[r2SCAN] cubic Laves phase ThIr2, recoil-free γ-ray resonance absorption by iridium-193: quadrupole splitting (Ir) = -3.36 mm/s, field gradient Vzz (Ir) = -21.8 ×10²¹ V/m², field gradient's asymmetry (Ir) = 0.00
[r2SCAN] MnAuZn3 (Cmcm, #63), recoil-free γ-ray resonance absorption by gold-197: quadrupole splitting (Au) = 0.81 mm/s, field gradient Vzz (Au) = 7.66 ×10²¹ V/m², field gradient's asymmetry (Au) = 0.09
[r2SCAN] SrIrZn (Imma, #74), recoil-free γ-ray resonance absorption by iridium-193: quadrupole splitting (Ir) = -3.98 mm/s, field gradient Vzz (Ir) = -25.7 ×10²¹ V/m², field gradient's asymmetry (Ir) = 0.14
[r2SCAN] IrPtAg (P4/nmm, #129), recoil-free γ-ray resonance absorption by iridium-193: quadrupole splitting (Ir) = -0.70 mm/s, field gradient Vzz (Ir) = -4.54 ×10²¹ V/m², field gradient's asymmetry (Ir) = 0.00
[r2SCAN] Pd2Au (Immm), 197Au Mössbauer spectrum: quadrupole splitting (Au) = -0.13 mm/s, field gradient Vzz (Au) = -1.13 ×10²¹ V/m², field gradient's asymmetry (Au) = 0.79
[r2SCAN] Rh2IrO6 (P42/mnm, #136), recoil-free γ-ray resonance absorption by iridium-193: quadrupole splitting (Ir) = -3.69 mm/s, field gradient Vzz (Ir) = -23.8 ×10²¹ V/m², field gradient's asymmetry (Ir) = 0.13
[r2SCAN] Ca8Ir2Au (Cm), 197Au Mössbauer spectrum: quadrupole splitting (Au) = 1.27 mm/s, field gradient Vzz (Au) = 10.4 ×10²¹ V/m², field gradient's asymmetry (Au) = 0.98
[r2SCAN] Y3FeGa3Sn2 (P-62m), 119Sn Mössbauer spectrum: quadrupole splitting (Sn) = 1.32 mm/s, field gradient Vzz (Sn) = -15.9 ×10²¹ V/m², field gradient's asymmetry (Sn) = 0.05
[r2SCAN] Mg2Ir3P (R-3m, #166), recoil-free γ-ray resonance absorption by iridium-193: quadrupole splitting (Ir) = -3.34 mm/s, field gradient Vzz (Ir) = -21.2 ×10²¹ V/m², field gradient's asymmetry (Ir) = 0.35
[r2SCAN] Au2RhIn (P4/mmm), 197Au Mössbauer spectrum: quadrupole splitting (Au) = 1.78 mm/s, field gradient Vzz (Au) = 14.8 ×10²¹ V/m², field gradient's asymmetry (Au) = 0.92
[r2SCAN] SrAuSn (P-6m2, #187), recoil-free γ-ray resonance absorption by gold-197: quadrupole splitting (Au) = 4.85 mm/s, field gradient Vzz (Au) = 45.7 ×10²¹ V/m², field gradient's asymmetry (Au) = 0.00
[r2SCAN+rVV10] Rb4Au2BiP (Amm2, #38), recoil-free γ-ray resonance absorption by gold-197: quadrupole splitting (Au) = -5.42 mm/s, field gradient Vzz (Au) = -51.1 ×10²¹ V/m², field gradient's asymmetry (Au) = 0.05
[r2SCAN+rVV10] AuIrBr4 (C2/c), 197Au Mössbauer spectrum: quadrupole splitting (Au) = -3.89 mm/s, field gradient Vzz (Au) = -36.7 ×10²¹ V/m², field gradient's asymmetry (Au) = 0.04
[r2SCAN] TlHgIrF6 (P-31c, #163), recoil-free γ-ray resonance absorption by iridium-193: quadrupole splitting (Ir) = -0.96 mm/s, field gradient Vzz (Ir) = -6.19 ×10²¹ V/m², field gradient's asymmetry (Ir) = 0.00
[r2SCAN] SrAu2Sn2 (I4/mmm), 197Au Mössbauer spectrum: quadrupole splitting (Au) = -0.64 mm/s, field gradient Vzz (Au) = -5.99 ×10²¹ V/m², field gradient's asymmetry (Au) = 0.00
[r2SCAN] Mg4PdAgAu2 (R-3m, #166), recoil-free γ-ray resonance absorption by gold-197: quadrupole splitting (Au) = -0.02 mm/s, field gradient Vzz (Au) = -0.172 ×10²¹ V/m², field gradient's asymmetry (Au) = 0.00
[r2SCAN] Ba2Pt3AuIn4 (P-4m2, #115), recoil-free γ-ray resonance absorption by gold-197: quadrupole splitting (Au) = 2.49 mm/s, field gradient Vzz (Au) = 23.5 ×10²¹ V/m², field gradient's asymmetry (Au) = 0.00
[r2SCAN] Ba2AuGa4Ge3 (P-4m2), 197Au Mössbauer spectrum: quadrupole splitting (Au) = -1.54 mm/s, field gradient Vzz (Au) = -14.5 ×10²¹ V/m², field gradient's asymmetry (Au) = 0.00
[r2SCAN] Ti3Ir2Zn (P-3m1), 193Ir Mössbauer spectrum: quadrupole splitting (Ir) = 1.24 mm/s, field gradient Vzz (Ir) = 8.02 ×10²¹ V/m², field gradient's asymmetry (Ir) = 0.00
[r2SCAN] RbHgIrF6 (P312), 193Ir Mössbauer spectrum: quadrupole splitting (Ir) = -0.79 mm/s, field gradient Vzz (Ir) = -5.11 ×10²¹ V/m², field gradient's asymmetry (Ir) = 0.00
[r2SCAN+rVV10] Bi7IrBr12 (R-3m, #166), recoil-free γ-ray resonance absorption by iridium-193: quadrupole splitting (Ir) = -0.11 mm/s, field gradient Vzz (Ir) = -0.70 ×10²¹ V/m², field gradient's asymmetry (Ir) = 0.00
[r2SCAN] LaAuZn11 (C2/m, #12), recoil-free γ-ray resonance absorption by gold-197: quadrupole splitting (Au) = 0.53 mm/s, field gradient Vzz (Au) = 4.32 ×10²¹ V/m², field gradient's asymmetry (Au) = 0.99
[r2SCAN+rVV10] FrAuThTe3 (Cmcm, #63), recoil-free γ-ray resonance absorption by gold-197: quadrupole splitting (Au) = -0.38 mm/s, field gradient Vzz (Au) = -3.60 ×10²¹ V/m², field gradient's asymmetry (Au) = 0.01
[r2SCAN] TiTaVIr (Pmmm), 193Ir Mössbauer spectrum: quadrupole splitting (Ir) = 4.73 mm/s, field gradient Vzz (Ir) = 29.9 ×10²¹ V/m², field gradient's asymmetry (Ir) = 0.41
[r2SCAN] LaIr4Zn8 (I4/mmm, #139), recoil-free γ-ray resonance absorption by iridium-193: quadrupole splitting (Ir) = -4.57 mm/s, field gradient Vzz (Ir) = -29.3 ×10²¹ V/m², field gradient's asymmetry (Ir) = 0.26
[r2SCAN] AgAuAl (Cmcm, #63), recoil-free γ-ray resonance absorption by gold-197: quadrupole splitting (Au) = 0.78 mm/s, field gradient Vzz (Au) = 6.93 ×10²¹ V/m², field gradient's asymmetry (Au) = 0.62
[r2SCAN+rVV10] Rb3AuBi2 (C2/c, #15), recoil-free γ-ray resonance absorption by gold-197: quadrupole splitting (Au) = -5.26 mm/s, field gradient Vzz (Au) = -49.1 ×10²¹ V/m², field gradient's asymmetry (Au) = 0.24
[r2SCAN] Y7Au2Te2 (Imm2, #44), recoil-free γ-ray resonance absorption by gold-197: quadrupole splitting (Au) = 1.88 mm/s, field gradient Vzz (Au) = 17.3 ×10²¹ V/m², field gradient's asymmetry (Au) = 0.43
[r2SCAN] ScRh2IrB (P4/mmm, #123), recoil-free γ-ray resonance absorption by iridium-193: quadrupole splitting (Ir) = -3.19 mm/s, field gradient Vzz (Ir) = -20.7 ×10²¹ V/m², field gradient's asymmetry (Ir) = 0.00
[r2SCAN] Co3Au2Ga8 (Cmmm, #65), recoil-free γ-ray resonance absorption by gold-197: quadrupole splitting (Au) = -0.59 mm/s, field gradient Vzz (Au) = -5.46 ×10²¹ V/m², field gradient's asymmetry (Au) = 0.27
[r2SCAN] La2Rh4IrB4 (Fmmm), 193Ir Mössbauer spectrum: quadrupole splitting (Ir) = 3.51 mm/s, field gradient Vzz (Ir) = 20.2 ×10²¹ V/m², field gradient's asymmetry (Ir) = 0.91
[r2SCAN] Ba4Cu3Au (Pmm2, #25), recoil-free γ-ray resonance absorption by gold-197: quadrupole splitting (Au) = 2.12 mm/s, field gradient Vzz (Au) = 19.9 ×10²¹ V/m², field gradient's asymmetry (Au) = 0.16